Computed values

Task: estimate the r²SCAN on r²SCAN+rVV10 geometries result for a surface O atom (bonded to 3 Hf; 3.2 Å below the adsorbate-free surface's top heavy atom; one of 2 alike) beside intact adsorbed Sn(NMe2)4 on fluorinated monoclinic HfO2(-111), with 18.3 F per nm² (coverage 0.76 per nm²) (remark: the surface is metastable, as it has a lower form; a bond of the surface opens).
Answer: ground-state Bader charge of O -1.26 e, atoms-in-molecules (AIM) charge on O with the core vacancy present and its charge counted -0.76 e and range of initial-state O 1s core-level shifts among like atoms (max − min) 0.11 eV